Calculated properties

When Na4GaCl5 (space group C2/m) (+1% biaxial strain in the (001) plane) is calculated with DFT-HSE06, the lattice parameter a is 13.66 Å, the b-axis lattice constant is 4.081 Å, the c-axis lattice parameter is 9.957 Å, the calculated density is 2.339 g cm⁻³, the mean nearest-neighbor separation is 2.836 Å and the minimum first-shell distance around Cl is 2.811 Å.
We ran RS-DDH on Rb4HfSe4 (space group I-42m) (+0.75% biaxial strain in the (001) plane) and found that its computed bandgap is 4.25 eV.
When C6H2Ga2Cl2O4 (space group P-1, no. 2) (+1.6% uniaxial strain along [100], other dimensions held) is calculated with DFT (LDA), the computed bandgap is 1.18 eV.
When Ga4In3N3As4 (space group R3m, no. 160) is calculated with PET-OMat-S (machine-learned potential), the formation energy per atom is 0.04 eV atom⁻¹.
When AgCuRb4P2 (space group C2/m, no. 12) (C2/m order with 33% unlike pairs) is calculated with DFT-r2SCAN, the computed bandgap is 1.29 eV.
We ran DFT-PBEsol on PbGe4SiN8 (space group I-4, no. 82) and found that its C33 is 237.4 GPa, its C44 is 106.6 GPa, its νH is 0.307, its isotropic aggregate VP is 6.576 km s⁻¹, its speed of sound (shear waves, polycrystal) is 3.467 km s⁻¹ and its Debye temperature from elastic constants is 505.9 K.
We ran vdW-DF-cx on Sr2TeI2 (space group R-3m, no. 166) and found that its computed lowest direct bandgap is 3.664 eV.
We ran DFT-PBEsol on GaInSbAs (space group Pmm2, no. 25) and found that its formation energy per atom is -0.14 eV atom⁻¹.